When AgICl6 (space group Fm-3m) is calculated with SevenNet-0 (machine-learned potential) (remark: without LO-TO splitting), the highest zone-center phonon is 261 cm⁻¹.

When Ag5AuIn2 (space group No. 139) is calculated with PET-OMAD-S (machine-learned potential) (remark: without LO-TO splitting), the highest zone-center phonon is 164 cm⁻¹.